One impact of a neutral 25 eV Ar atom on adsorbate-free monoclinic HfO2(-111) (incident along the normal, on a line that passes 0.83 Å from O 1.0 Å below the top and 1.46 Å from Hf 1.5 Å below the top, slab at 0 K) was studied in r2SCAN molecular dynamics (remark: one trajectory, not a mean), where its greatest depth of the Ar (below the host's highest atom, negative above it) equals 0.43 Å, its closest approach of the projectile to any Hf atom equals 1.80 Å, its closest approach of the projectile to any O atom equals 1.73 Å, its greatest recoil energy of any of the slab's O atoms equals 7.48 eV and its greatest recoil energy of any of the slab's Hf atoms equals 4.13 eV. An ordered monolayer of the thiol C4H10S (R-SH → RS* + ½ H2, R = butyl) on bare Ru(0001) (4.54 molecules per nm², 2 per cell) was studied in rev-vdW-DF2 (remark: this kind of calculation missed its lab check; such tilts were far too large), where its mean tilt of the tails from the surface normal equals 50.5 degrees. Within RPBE-D3//r2SCAN+rVV10, H2 adsorbed on the α-cristobalite SiO2 (101) surface with 2.4 OSiMe3 nm⁻² and 2.4 OH nm⁻² (molecularly adsorbed at 0.61 per nm²) (remark: not checked against measurements; one of several forms of this termination) is found to have an adsorption energy (negative if bound) of -0.13 eV. Within transition-state theory on r2SCAN+rVV10, Ru adatom at a close-packed Mo(110) step (remark: this method missed its lab check on barriers; the slab's magnetism may be an artefact) is found to have a rate per path of hopping on the terrace (25 °C) of 0.088 s⁻¹, a rate per path of hopping on the terrace (100 °C) of 43 s⁻¹, a rate per path of hopping on the terrace (250 °C) of 49000 s⁻¹ and a rate per path of hopping on the terrace (400 °C) of 2.4e+06 s⁻¹.